reaction Ru(cymene)(tmm)* → Ru(cyclo[C(CH(CH3)2)CHCHC(CH2)CHCH])(tmm)* + H* on Ru(0001) precovered with 7.5 CO per nm², 1.59 nm² cell, cymene: p-cymene, tmm: trimethylenemethane by harmonic transition-state theory on rev-vdW-DF2 (remark: this method missed its lab check on clean surfaces' barriers; may be too fast, as any rise to the separated fragments isn't counted) => log10 of the forward rate constant in s⁻¹ at 200 °C 7.6, log10 of the forward rate constant in s⁻¹ at 300 °C 8.3, log10 of the forward rate constant in s⁻¹ at 400 °C 8.8